First-principles data

compound	space group	case	theory	remark	result	measured
Hf5Se2S13	P2_1/m, #11	-	HSE06+D3	-	cell volume per atom 19.9 Å³/atom	-
Cs2PtC2	P-3m1, #164	-	HSE	-	calculated Eg (direct) 2.00 eV	-
NbO2I	P2_1/m, #11	-	r²SCAN+rVV10	without LO-TO splitting	highest phonon wavenumber at q = 0 (without LO–TO splitting) 765 cm^-1	-
In4Te4SeS	Pc, #7	-	r²SCAN+rVV10	-	D_calc 5.37 g/cm³; ΔE vs. competing phases 24 meV atom⁻¹; cohesive energy Ec 3.13 eV per atom	-
PbICl	Pnma	-	r²SCAN, of the electrons alone	-	refr. index 2.397; optical anisotropy Δn 0.254	-
ZnSnS2	Pnma	gap: HSE06, wavelength: 589, thickness: 500	r²SCAN with independent particles and HSE06's gap, at long wavelengths	-	zero-frequency IPA refractive index n(0) 2.76; independent-particle birefringence Δn in the long-wavelength limit 0.035	-
AgHgGaTe3	Cc	-	HSE06+D3	-	cell volume per atom 30.6 Å³/atom	-
CaMg4Hg	Cmmm, #65	-	GGA-PBEsol	-	magnetic moment 0.00 μB/atom	-
Zr2TcH2	I4/mmm, #139	-	anisotropic Eliashberg theory in r²SCAN	-	anisotropic Migdal–Eliashberg critical temperature Tc calculated with r²SCAN 0.5 K	-
La4As3	I-43d, #220	-	PBEsol, Reuss's bound at 300 K	-	PBEsol-calculated K_Reuss at 300 K 65.1 GPa	-
Ti3In4	P4/mbm, #127	-	r²SCAN, from the Fermi surface	-	average Drude plasma frequency 1.94 eV	-
LaPtP	I41md	-	GGA-PBEsol	-	ω_log 13.4 meV; λL (clean limit) 93 nm; coherence length ξ of the defect-free superconductor 343 nm; Fermi-surface variation of the superconducting energy gap Δ 91 %; twice the first moment of the Eliashberg function α²F(ω) 143 meV²	-
LuAlF6	R-3, #148	-	HSE	-	calculated Eg (direct) 9.80 eV	-
potassium hexafluoroarsenate	P3m1, #156	-	r²SCAN	-	ε_inf 1.85	-
Li3Al2Nb3O12	R3, #146	-	r²SCAN	-	ΔHf -2.88 eV per atom	-
KIBr2Cl2	Fmmm, #69	-	r²SCAN+rVV10	-	cell volume per atom 33.5 Å³/atom	-
NaBP2O7	Pcca, #54	-	HSE	-	calculated Eg 7.83 eV	-
LaCuTeS	P2_1/c, #14	-	Boltzmann equation in r²SCAN	-	average κL at 300 K (BTE, r2SCAN) 1.76 W/mK	-
α-stannous oxide	-	-	optB86b-vdW	-	ΔHf -1.41 eV per atom	formation enthalpy = -280.7 kJ/mol, or -1.455 eV/atom (298 K)
NaAs3O4Cl2	P1	-	r²SCAN+rVV10	-	magnetic moment 0.00 μB/atom	-
KCu2Si	R-3m, #166	-	GGA-PBEsol	-	lowest principal resistivity ρ_min at 300 K (phonon scattering only) 10.52 uOhm cm; resistivity anisotropy ρ_max/ρ_min 36.54; phonon contribution to the electrical resistivity at 77 K (Ziman formula) 2.95 uOhm cm; temperature coefficient of the phonon-limited resistivity at 300 K 0.36 % per K; electron mean free time in the Drude model at 300 K 11.0 fs; plasma frequency (PBEsol) 5.34 eV	-
Cs2Pb2ClF5	Imm2, #44	-	r²SCAN+rVV10	-	magnetic moment 0.00 μB/atom	-
Al2TeO6	P-31m, #162	-	HSE	-	calculated Eg 3.67 eV	-
MgAsSe2I	C2/m	-	HSE	-	calculated Eg 1.44 eV	-
CsBr2F	Pmc21	-	r²SCAN	-	ΔHf -1.49 eV per atom	-
K2Ti(BO3)2	R-3m, #166	-	r²SCAN	-	high-frequency dielectric constant ε∞ (r2SCAN) 3.48	-
LaSbSe	P4/nmm, #129	-	rev-vdW-DF2	-	D_calc 6.75 g/cm³; ΔE vs. competing phases -105 meV atom⁻¹; density of states at the Fermi level 0.08 per eV per atom	-
BaSrBe4P4	P4/mmm, #123	-	HSE	-	calculated Eg 0.86 eV	-
AcAlGeO5	Pbam, #55	-	r²SCAN	-	D_calc 6.95 g/cm³; cohesive energy Ec 6.01 eV per atom	-
NaPb6Sn	Fm-3m, #225	-	r²SCAN+rVV10	-	ΔHf -0.05 eV per atom	-
Ge2BrCl7	R3m, #160	-	rev-vdW-DF2	-	magnetic moment 0.00 μB/atom	-
CaAsS3	P2_1/c, #14	-	HSE	-	calculated Eg (direct) 3.32 eV	-